Simulation summary

wurtzite GaN (P6_3mc), Mn-Si pair (Mn_Ga–Si_Ga), charge 0, spin 5/2, about Cs symmetry, nucleus: Ga with 4 N at 1.91 to 1.96 Å, 3.18 Å from the atom with the most spin
functional: hybrid DFT (HSE06)
remark: the isotropic part lacks core polarization
isotropic ⁶⁹Ga hyperfine coupling a: 8.27 MHz
axial ⁶⁹Ga hyperfine coupling b (A∥ = a + 2b): 0.63 MHz

monoclinic Ga2O3, In-Mg pair (In_Ga–Mg_Ga), charge +1, spin 1, on the Ga site with 6 O at a mean 2.00 Å and the Ga site with 6 O at a mean 2.00 Å, about C1 symmetry, nucleus: Ga with 4 O at 1.81 to 1.91 Å, 3.65 Å from the atom with the most spin
functional: PBEsol on HSE06 geometries
remark: the isotropic part lacks core polarization
isotropic ⁶⁹Ga hyperfine coupling a: -32.5 MHz
axial ⁶⁹Ga hyperfine coupling b (A∥ = a + 2b): 0.97 MHz